First-principles data

Formula, Space group, Case, Functional, Remark, Result
AlBa3N3, "P63/m, No. 176", "(0001) facet, 11.1 Å thick", PBEsol+D3(BJ), -, electron affinity (EA) 1.68 eV
In2Se4Zn, "I41/amd, No. 141", -, r²SCAN, -, lattice parameter a 7.901 Å; c 11.17 Å
Br7IRa2, "P1, No. 1", -, PET-MAD-S 1.6 (machine-learned potential), -, K0 14 GPa
ZnGeO3, Pnma, "Pd substituting for Zn, 1 in 8", GGA-PBEsol, -, total magnetization of the cell 2 μ_B; maximum local spin moment 1.203 μ_B
AlMg2Pt4Si3, "P-4m2, No. 115", "neutral Pt on the Si site (Pt_Si) (8-fold site), 40-atom supercell, referenced to the pure elements", SCAN+rVV10, doubtful: it includes the strain energy of another functional's geometry, E_f -1.12 eV
NbGeAs, P4/nmm, "neutral Nb-on-Ge antisite, 24-atom cell", r²SCAN, -, DOS near EF (about ±0.4 eV) 0.325 states/eV per atom
Ag2Ir2Ni5Pt7, "I-42m, No. 121", -, PBEsol+DMFT, -, largest local d moment surviving at long times in the paramagnet 0.270 μ_B; instantaneous d-shell moment (maximum over sites) 1.055 μ_B; quasi-particle mass in units of the bare band mass 1.367
AlInO3, "R3c, No. 161", "(11-20) facet, 5.1 Å thick", HSE, -, computed minimum vertical band gap 3.161 eV